DFT results

At the RPBE//rev-vdW-DF2 level, the loss of one H atom from adsorbed SiH2Cl2 to the Mo(111) surface, leaving SiHCl2* and H* (remark: not checked against measurements) shows a reaction energy E_rxn, non-interacting separate adsorbates of -0.80 eV.

At the RPBE//rev-vdW-DF2 level, the reaction Co(acac)* + O* → Co(CH3C(O)CHC(CH2)O)* + OH* on Co(0001) (acac: acetylacetonate) (remark: this method puts whole depositions too far uphill) shows a reaction energy E_rxn, non-interacting separate adsorbates of 0.14 eV.

At the rev-vdW-DF2 level, the decomposition SiI2* → SiI* + I* over Si-terminated PtSi(011), indexed with b < a < c (remark: not checked against measurements) shows a reaction energy E_rxn, non-interacting separate adsorbates of -0.51 eV.

According to r2SCAN+rVV10//rev-vdW-DF2, the loss of one H atom from adsorbed CH3CH to the Ru(10-11) surface, leaving CH3C* and H* (remark: not checked against measurements) has a reaction energy E_rxn, non-interacting separate adsorbates of -1.03 eV.

At the rev-vdW-DF2//r2SCAN+rVV10 level, the etch step (*N)3Si(NH2) + HCl(g) → (*N)2SiCl(NH2) + *NH (HCl breaking the Si-N back bond) on amorphous Si3N4 slab bearing 4.3 NH2 and 4.3 NH per square nanometer of surface (at the Si that starts bonded to N at 1.72, N at 1.75, N at 1.77 and N at 1.77 Å, whose 1.77 Å bond breaks, 1.16 nm² cell) (remark: not checked against measurements; its edge-sharing tetrahedra may be unusually reactive; one patch of a glass that a learned potential made; one site of one small amorphous model; the surface is metastable, as it has a lower form) shows an energy of reaction (infinitely separated reactants to product) of -0.37 eV.

At the RPBE//rev-vdW-DF2 level, the reaction CH2NC* → CH2* + CN* on Al/Rh-terminated RhAl(110) (remark: not checked against measurements) shows a reaction energy E_rxn, non-interacting separate adsorbates of -0.02 eV.

At the RPBE//rev-vdW-DF2 level, the reaction Rh(hfac)(CO)2* + O* → Rh(CF3C(O)CC(CF3)O)(CO)2* + OH* on Rh(211) (hfac: hexafluoroacetylacetonate) (remark: this method puts whole depositions too far uphill) shows a reaction energy E_rxn, non-interacting separate adsorbates of -0.43 eV.

At the HSE06-D3(BJ)//r2SCAN+rVV10 level, the reaction N-H* + MoO2Br2 → N-MoO2Br* + HBr on AlN(0001) with θ(NH2) = 0.75 and θ(NH3) = 0.25 per top-layer Al atom (1.00 nm² cell) (remark: not checked against measurements; the adsorbed by-product has given its proton to another atom; the polar slab has an unscreened field) shows an energy of the adsorbed products relative to the separated reactants of -0.70 eV and a reaction energy for desorption of the gaseous product of 0.77 eV.

According to r2SCAN+rVV10//rev-vdW-DF2, Cl atom transfer from adsorbed SiClCH3 to the Si-terminated TaSi2(10-12) surface, leaving SiCH3* (remark: not checked against measurements) has a reaction energy E_rxn, non-interacting separate adsorbates of -0.76 eV.

According to rev-vdW-DF2//r2SCAN+rVV10, the reaction MoCl5 → MoCl4* + Cl* at a full inhibitor layer of (dimethylamino)trimethylsilane (bound by SiMe3(NMe2) → SiC5H14N* + ½ H2; 2.0 per nm²) on bare W(110) surface (1.48 nm² cell) (remark: not checked against measurements; the inhibitors move aside, over an unknown barrier) has an energy of the adsorbed products relative to the separated reactants of -5.17 eV.

At the r2SCAN+rVV10//rev-vdW-DF2 level, SiI2N(C(CH3)(NCH(CH3)2))(CH(CH3)2)* → iPr-amd* + SiI2* on the Co/Si-terminated CoSi(100) surface (iPr-amd: N,N'-diisopropylacetamidinate) (remark: not checked against measurements; the slab's lower magnetic state isn't used) shows a reaction energy E_rxn, non-interacting separate adsorbates of -1.20 eV.

According to optB88-vdW//rev-vdW-DF2, Ti(CH3CH(CH2)CH3)I3* → TiI3* + CH3CH(CH2)CH3* on the Al-terminated Al3Ti(110) surface (remark: this method puts whole depositions too far uphill) has a reaction energy E_rxn, non-interacting separate adsorbates of -0.06 eV.